Calculated properties

Compound & Symmetry & System & Method & Remark & Result \\
\hline
Ru & Fm-3m & interstitial O at the intrinsic stacking fault on (111) & PBEsol on rescaled r2SCAN geometries (VASP) & not checked against measurements & segregation energy (on the lowest site in the fault, negative if bound) 0.492 eV; segregation energy (on the lowest site near the fault, negative if bound) 0.232 eV \\
Mo & Im$\bar{3}$m, cubic & P substituting for Mo at the unstable stacking fault for 1/2[11$\bar{1}$] slip on (112) & PBEsol on r2SCAN geometries & not checked against measurements & segregation energy (on the site nearest the fault plane, negative if bound) -1.209 eV \\
InP & F-43m & Ca on In's site at the antiphase boundary on (110), after sliding sideways from the ideal structure, charge -1 & PBEsol on r2SCAN geometries & not checked against measurements; the reference site may not be converged & segregation energy (on the site nearest the fault plane, negative if bound) 0.660 eV; segregation energy (on the lowest site near the fault, negative if bound) -0.176 eV \\
ZnO & P6$_{3}$mc, hexagonal & Cu interstitial at the (11$\bar{2}$0) prismatic stacking fault, with a shift of 1/2[1-101], charge +1 & PBEsol on r2SCAN geometries & not checked against measurements & segregation energy (on the lowest site in the fault, negative if bound) -1.439 eV \\
Ir & Fm$\bar{3}$m, cubic & Sn substituting for Ir at the unstable stacking fault for 1/6[11$\bar{2}$] slip on (111) & RPBE on r2SCAN geometries & not checked against measurements & segregation energy (on the site nearest the fault plane, negative if bound) -0.309 eV \\
Al3Sc & Pm-3m & Ru on Sc's site at the superlattice intrinsic stacking fault on (111), with a shift of 1/3[-1-12] & PBEsol on r2SCAN geometries & not checked against measurements; the reference site may not be converged; a lower structure may be missing & segregation energy (on the site nearest the fault plane, negative if bound) -0.494 eV \\
SiC & P6$_{3}$mc, hexagonal & substitutional Bi on the Si site at the (3,1) single Shockley stacking fault on the (0001) plane, 4H polytype, Zhdanov numbers counted towards the Si face, charge +1 & r2SCAN (VASP) & not checked against measurements; uncertain by about 0.005 eV from the potential step across the fault & segregation energy (on the site nearest the fault plane, negative if bound, from the bulk's hexagonal site, from the side of the polar fault on which the guest's energy is lower) 0.082 eV; segregation energy (on the lowest site near the fault, negative if bound, from the bulk's hexagonal site, from the side of the polar fault on which the guest's energy is lower) 0.072 eV \\
Os & P6$_{3}$/mmc, hexagonal & H interstitial at the (0001) I2 stacking fault & r2SCAN & not checked against measurements & segregation energy (on the lowest site in the fault, negative if bound) -0.235 eV \\
Rh & Fm-3m & Sb on Rh's site at the coherent twin boundary on (111) & PBEsol on r2SCAN geometries & not checked against measurements & segregation energy (on the site nearest the fault plane, negative if bound) -0.040 eV; segregation energy (on the lowest site near the fault, negative if bound) -0.049 eV \\
MoSi$_{2}$ & I4/mmm, tetragonal & Si substituting for Mo at the (110) stacking fault, with a shift of 1/4[1-11] & PBEsol on r2SCAN geometries & not checked against measurements; the reference site may not be converged & segregation energy (on the site nearest the fault plane, negative if bound) -0.507 eV \\
InAs & F-43m & interstitial Na at the antiphase boundary on (110), after sliding sideways from the ideal structure, charge +1 & HSE06 on r2SCAN geometries & not checked against measurements & segregation energy (on the lowest site in the fault, negative if bound) 0.075 eV; segregation energy (on the lowest site near the fault, negative if bound) -0.020 eV \\
Hf & P6$_{3}$/mmc, hexagonal & In replacing Hf at the I$_{2}$ fault, (0001) plane, & RPBE on r2SCAN geometries & not checked against measurements & segregation energy (on the site nearest the fault plane, negative if bound) -0.363 eV \\
Cu & Fm$\bar{3}$m, cubic & Bi substituting for Cu at the unstable stacking fault for 1/2[1$\bar{1}$0] slip on (110) & RPBE on r2SCAN geometries & not checked against measurements & segregation energy (on the site nearest the fault plane, negative if bound) -0.391 eV \\
Ta & Im$\bar{3}$m, cubic & Re substituting for Ta at the (112) coherent twin boundary, after sliding sideways from the ideal structure & RPBE on r2SCAN geometries & not checked against measurements & segregation energy (on the site nearest the fault plane, negative if bound) 0.305 eV; segregation energy (on the lowest site near the fault, negative if bound) 0.060 eV \\
IrAl & Pm$\bar{3}$m, cubic & Co_Ir at the (110) APB, with a shift of 1/2[1-11], after sliding sideways from the ideal structure & RPBE on r2SCAN geometries & not checked against measurements; the reference site may not be converged; this method finds another magnetic state & segregation energy (on the site nearest the fault plane, negative if bound) 0.205 eV; segregation energy (on the lowest site near the fault, negative if bound) 0.190 eV \\
C in place of one Ti atom 0.2 Å below the TiN(100) surface & - & C relaxes off the site & BEEF-vdW on rescaled rev-vdW-DF2 geometries & the same calculation in rev-vdW-DF2 missed its lab check on pure metals; a host atom moved far off its site; reference state: run without spin, though it may be magnetic & segregation energy (from the like site 4.2 Å deep, negative if this site is favored) -2.03 eV \\
TaSi$_{2}$ & P6$_{2}$22, hexagonal & Si substituting for Ta at the (0001) stacking fault, with a shift of 1/6[2-1-10] & PBEsol on r2SCAN geometries & not checked against measurements; a lower structure may be missing & segregation energy (on the site nearest the fault plane, negative if bound) -0.040 eV \\
RuAl & Pm$\bar{3}$m, cubic & substitutional Pd on the Al site at the [001](110) unstable stacking fault & RPBE on r2SCAN geometries & not checked against measurements; the reference site may not be converged; the straight path's top, though a path that relaxes sideways is lower & segregation energy (on the site nearest the fault plane, negative if bound) 0.521 eV; segregation energy (on the lowest site near the fault, negative if bound) -0.164 eV \\
GaN & P6$_{3}$mc, hexagonal & In replacing Ga at the I$_{2}$ fault, (0001) plane,, charge 0 & PBEsol on r2SCAN geometries & not checked against measurements & segregation energy (on the site nearest the fault plane, negative if bound) 0.007 eV; segregation energy (on the lowest site near the fault, negative if bound) 0.000 eV \\
W & Im$\bar{3}$m, cubic & Se substituting for W at the unstable stacking fault for 1/2[11$\bar{1}$] slip on (112) & RPBE on r2SCAN geometries & not checked against measurements & segregation energy (on the site nearest the fault plane, negative if bound) -1.501 eV \\
As substituting for one Ni atom at a depth of 0.3 Å in Ni/Si-terminated NiSi(111) & - & axes b < a < c, As relaxes off the site & BEEF-vdW on rescaled rev-vdW-DF2 geometries & the same calculation in rev-vdW-DF2 missed its lab check on pure metals; reference state: metastable, as a structure with a displaced host atom lies over 1 eV lower & segregation energy (from the like site 4.0 Å deep, negative if this site is favored) -2.89 eV \\
Pt-substituted IrSi(011) (Si-terminated, one Si → Pt, site depth 2.7 Å) & - & axes b < a < c & rev-vdW-DF2 & this method missed its lab check on pure metals; reference state: a whole plane shifted sideways, so it may depend on the slab's size & segregation energy (from the like site 4.5 Å deep, negative if this site is favored) 0.17 eV \\
TiSi$_{2}$ & Fddd, orthorhombic & B substituting for Si at the (001) stacking fault, with a shift of 1/4[110], axes b < a < c & r2SCAN & not checked against measurements & segregation energy (on the site nearest the fault plane, negative if bound) 0.105 eV; segregation energy (on the lowest site near the fault, negative if bound) 0.030 eV \\
F substituting for one Co atom at a depth of 0.1 Å in Co/Si-terminated CoSi(100) & - & F relaxes off the site & BEEF-vdW on rescaled rev-vdW-DF2 geometries & the same calculation in rev-vdW-DF2 missed its lab check on pure metals; metastable, as the impurity lies lower away from the site & segregation energy (from the like site 4.3 Å deep, negative if this site is favored) -3.94 eV \\
GaP & F-43m & In on Ga's site at the antiphase boundary on (110), after sliding sideways from the ideal structure, charge 0 & r2SCAN (VASP) & not checked against measurements; the reference site may not be converged & segregation energy (on the site nearest the fault plane, negative if bound) 0.031 eV; segregation energy (on the lowest site near the fault, negative if bound) -0.085 eV \\
AlN & P6$_{3}$mc, hexagonal & Sn solute atom at an N lattice site near the I1 SF on (0001), charge -1 & r2SCAN & not checked against measurements & segregation energy (on the site nearest the fault plane, negative if bound, from the side of the polar fault on which the guest's energy is lower) -0.282 eV \\
AlAs & F$\bar{4}$3m, cubic & Al-site Cd at the (111) ISF, charge -1 & HSE06 on r2SCAN geometries & not checked against measurements & segregation energy (on the site nearest the fault plane, negative if bound, from the side of the polar fault on which the guest's energy is lower) -0.001 eV; segregation energy (on the lowest site near the fault, negative if bound, from the side of the polar fault on which the guest's energy is lower) -0.019 eV \\
GaAs & F-43m & S on As's site at the intrinsic stacking fault on (111), charge +1 & r2SCAN (VASP) & not checked against measurements; uncertain by about 0.005 eV from the potential step across the fault & segregation energy (on the site nearest the fault plane, negative if bound, from the side of the polar fault on which the guest's energy is lower) -0.019 eV \\
Si & Fd$\bar{3}$m, cubic & interstitial potassium atom at an extrinsic-type stacking fault lying in the (111) plane, charge +1 & r2SCAN (VASP) & not checked against measurements & segregation energy (on the lowest site in or beside the fault, negative if bound) -1.603 eV \\
Al & Fm-3m & Mg on Al's site at the top of the slip by 1/6[11-2] on (111) & PBEsol on r2SCAN geometries & not checked against measurements & segregation energy (on the site nearest the fault plane, negative if bound) -0.032 eV \\
Al in place of one Si atom 2.1 Å below the Sc-terminated ScSi(010) surface & - & axes c < a < b & BEEF-vdW on rescaled rev-vdW-DF2 geometries & the same calculation in rev-vdW-DF2 missed its lab check on pure metals; run without spin, though it may be magnetic; reference state: run without spin, though it may be magnetic & segregation energy (from the like site 5.4 Å deep, negative if this site is favored) -0.11 eV \\
As_Nb defect 0.7 Å beneath the Si-terminated (10$\bar{1}$2) surface of NbSi$_{2}$ & - & As relaxes off the site & r2SCAN+rVV10 on rescaled rev-vdW-DF2 geometries & the same calculation in rev-vdW-DF2 missed its lab check on pure metals; reference state: metastable, as a structure with a displaced host atom lies lower & segregation energy (from the like site 4.1 Å deep, negative if this site is favored) -2.99 eV \\